RPBE gives the bcc Mo(110) / 4 atomic planes of W2N (fcc metal with ordered N in half of its octahedral holes)(001) / bcc Mo(110) junction (listed from the bottom up, matched at 8:3:8 surface cells, strained by up to 2.6%, each crystal's close-packed rows turned from the last one's by 8° then 8°) (remark: the same calculation in r2SCAN missed its lab check; an idealized interface; a layer is distorted or partly rebuilt; a lower structure may exist) a work of adhesion (between the lower Mo and the W2N) of 4.04 J/m².
r²SCAN predicts that the C11b MoSi2(110) / 1 atomic plane of rock-salt TiN(001) / C11b MoSi2(110) junction (listed from the bottom up, matched at 6:12:6 surface cells, strained by up to 2.5%, each crystal's close-packed rows turned from the last one's by 3° then 3°) (remark: this method missed its lab check; an idealized interface; a layer is distorted or partly rebuilt) has a work of adhesion (between the lower MoSi2 and the TiN) of 1.86 J/m².
vdW-DF-cx gives the hcp Ru(0001) / one sheet of h-BN / hcp Ru(0001) junction (listed from the bottom up, matched at 13:16:13 surface cells, strained by up to 1.4%, each crystal's close-packed rows turned from the last one's by 14° then 14°, taking the sheet's zigzag rows) (remark: the same calculation in r2SCAN missed its lab check; an idealized interface; a layer is distorted or partly rebuilt) a work of adhesion (between the lower Ru and the h-BN) of 1.14 J/m².